Computed values

Calculations on a vanadium substitutional on Ti in anatase TiO₂ (charge +1, atom: O with 1 V at 1.79 Å and 2 Ti at 2.04 to 2.09 Å, 1.8 Å from the defect) with r2SCAN meta-GGA yield a net Bader charge on O in the ground state of -1.07 e and a Bader charge difference Δq of O (defective minus pristine crystal) of 0.09 e.
With RPBE//rev-vdW-DF2, we obtain for the elementary step SiCl₂CH₃* → CH₃* + SiCl₂* on Si-terminated PtSi(011) (b < a < c setting) (remark: not checked against measurements) a reaction energy E_rxn, non-interacting separate adsorbates of -0.07 eV.
Calculations on polar orthorhombic (Pca21) HfO2 with In on 6.25% of the cation sites and Ta on 6.25% of the cation sites (stress-free, one quasi-random Hf28In2Ta2O64 cell) with DFT-LDA (remark: not checked against measurements) yield an average high-frequency dielectric constant ε_∞ of 5.22.
With HSE06 on r²SCAN+rVV10 geometries, we obtain for Gd,Nb co-doped antipolar orthorhombic Pbca HfO₂ with 6.25% Gd and 6.25% Nb on the cation sites (zero pressure, one Hf₂₈Gd₂Nb₂O₆₄ SQS) (remark: not checked against measurements; 4f levels left out) an offset of the highest occupied level from that of the polar Pca2_1 phase, aligned at the anions of -0.11 eV and a CBO with respect to the polar Pca21 phase, aligned at the anions of -0.07 eV.
Calculations on a Sn substitutional on Ge in α-quartz GeO₂ (#152) with r²SCAN with HSE06 band edges + a polaron self-interaction correction (remark: the host's gap may be too narrow) yield a (+/0) defect level above the top of the valence band of 0.98 eV and a (+/0) defect level below the bottom of the conduction band of 4.51 eV.
Calculations on bulk rock-salt TaC (equilibrium lattice at zero stress) with r²SCAN+rVV10 (remark: not checked against measurements) yield a lattice constant a of 4.454 Å.
Calculations on interstitial Zr (Zrᵢ) diffusion in zincblende Si₀.₅Ge₀.₅ (#216) (an ordered alloy, path: the lowest for long-range travel, charge +1) with DFT (PBEsol) (remark: a change of spin could lower the barrier; not checked against measurements) yield a diffusion barrier of 2.29 eV, a pressure derivative of the migration barrier, dE_m/dP of 10.1 Å3, a strain derivative of the migration barrier for biaxial strain in the (001) plane (tensile positive), minimum over orientations of -71 meV/%, a highest slope of migration energy vs. tensile biaxial strain in the (001) plane among hop orientations of -49 meV/%, a lower limit over orientations of the slope of hopping barrier versus tensile strain, uniaxial loading along [110] of -76 meV/% and a maximum strain derivative of the migration barrier over orientations, uniaxial stress along [110] (tensile strain positive) of 29 meV/%.
With r2SCAN meta-GGA, we obtain for an Al atom (bonded to 3 O at 1.80 to 1.86 Å and 2 Pt at 2.45 to 2.83 Å; 2.2 Å into the amorphous Al2O3 from the electrode's outer plane) in a stack of amorphous Al2O3 between Pt(111) electrodes (remark: one small model of the interface) an Al Bader charge (ground state) of 2.47 e and a screening charge (electrons gained) on the core-hole atom in bands within roughly 1 eV of E_F of 0.04.